Computed values

DFT-r2SCAN gives Y₂BiSbTe₆ (Pm) a ΔHf of -0.88 eV/atom.